Calculated properties

Crystal, System, Functional, Remark, Result
hexacoordinate site on the (100) face of ScF₃, "ligand transfer F* + SiCl4 → Cl* + SiFCl3, which hands Cl to a top Sc atom (originally bonded to 6 F), 1.62 nm^2 surface supercell", ωB97M-V//r²SCAN+rVV10, r2SCAN+rVV10 missed its lab check on barriers, activation barrier relative to the adsorbed state 0.27 eV; energy of the transition state relative to the isolated reactants -0.40 eV; ETS − E_products(ads) 0.79 eV
"H-terminated Si(100)-(2×1), one H per dimer atom", "etch step (*Si)SiBr3 + Br(g) → *Si• + SiBr4(g) (Br• breaking the last Si-Si back bond; once the site has reacted with 2 HBr), 1.18 nm^2 surface supercell", rev-vdW-DF2//r²SCAN+rVV10, r2SCAN+rVV10 missed its lab check on barriers; a barrierless path may exist; semilocal DFT tends to lower or remove radicals' barriers; the path was followed in a higher electronic state, activation barrier relative to the adsorbed state 0.55 eV; ETS − E_products(ads) 1.94 eV
Ge(100)-(2×1):Cl with one Cl per dimer atom, "etch step (*Ge)2GeCl2 + HF(g) → (*Ge)GeCl2F + *GeH (HF breaking the Ge-Ge back bond; once the site has reacted with 1 Cl2), supercell cross-section 1.28 nm²", r²SCAN+rVV10, this method missed its lab check on barriers; includes the strain of a crowded layer, "activation barrier relative to the adsorbed reactants 1.02 eV; E(TS) − E(separated reactants) 0.63 eV; reverse barrier 1.44 eV; Ea,overall (largest value of later-state energy minus earlier-state energy) 1.02 eV"
amorphous SiO2 with 1.4 free OH per nm², "etch step (*O)2Si(OH)2 + H2O(g) + H2O(g) → (*O)Si(OH)3 + *OH + H2O(g) (H2O breaking the Si-O back bond, with a second H2O as the proton's relay; once the site has reacted with 1 H2O), at the Si that starts bonded to O at 1.61, O at 1.63, O at 1.63 and O at 1.64 Å, whose 1.61 Å bond breaks, 1.45 nm² cell", r²SCAN+rVV10, "this method missed its lab check on barriers; a higher saddle may lie on the way; one patch of a glass that a learned potential made; one site of one small amorphous model; the barrier may be largely the molecule's release from another site; the saddle may be that of another motion; the surface is metastable, as it has a lower form", activation barrier relative to the adsorbed reactants 2.47 eV; E(TS) − E(separated reactants) 0.15 eV; transition-state energy relative to the adsorbed products 1.09 eV
(0001) surface of β-Si₃N₄ terminated by NH₂ (6.0 nm⁻²) and NH (6.0 nm⁻²), "etch step (*N)2(*NH)Hf(NH2) + HCl(g) → (*N)2(*NH)HfCl + NH3(g) (HCl replacing NH2; Hf in place of the reacting Si atom; the site also has a dative bond to *NH), supercell cross-section 1.50 nm²", rev-vdW-DF2//r²SCAN+rVV10, r2SCAN+rVV10 missed its lab check on barriers; a barrierless path may exist; a higher saddle may lie on the way; the saddle covers only a later part of the step; the saddle may be that of another motion, "E_act (measured from the beginning of the reaction pathway) 0.33 eV; E(TS) − E(separated reactants) -1.49 eV; maximum energy increase from any state to any later state along the reaction path, counting desorption 0.42 eV"
"fluorinated (0001)-oriented alpha-phase Al₂O₃, fluorine areal density 10.2×10¹⁴ cm⁻²", "ligand transfer F* + Ga(NMe2)3 → NMe2* + GaF(NMe2)2, which hands NMe2 to a top Al atom (originally bonded to 2 O and 2 F), 1.37 nm^2 surface supercell", r²SCAN+rVV10, this method missed its lab check on barriers; a higher saddle may lie on the way; a lower path may exist; the saddle may be that of another motion; the starting site has a lower form, "activation barrier relative to the adsorbed state 1.64 eV; energy of the transition state relative to the isolated reactants -0.75 eV; ETS − E_products(ads) 1.12 eV; highest overall barrier between any state and a later state, with the desorption step counted 2.47 eV"
uncovered rutile TiO₂(110), "reaction NH3 → NH2* + H* (dissociative adsorption), periodic surface cell, 1.15 nm²", HSE06-D3(BJ)//r²SCAN+rVV10, r2SCAN+rVV10 missed its lab check on barriers; sensitive to the slab's thickness, activation barrier relative to the adsorbed state 0.76 eV; apparent activation energy (TS relative to the separated reactants) -0.66 eV; reverse barrier 0.07 eV